Computed values

* PTe5Zr4 [C2/m]: r2SCAN+rVV10 position of the reflectivity dip 440 nm, reflectance at the dip 32 %
* CaF6SnV [P-31c], 119Sn Mössbauer spectrum: DFT-r2SCAN Sn IS vs. CaSnO3 or SnO2 4.58 mm/s, quadrupole splitting ΔEQ of Sn -0.03 mm/s, Vzz at the Sn nucleus 0.37 ×10²¹ V/m², EFG asymmetry parameter η at the Sn site 0.00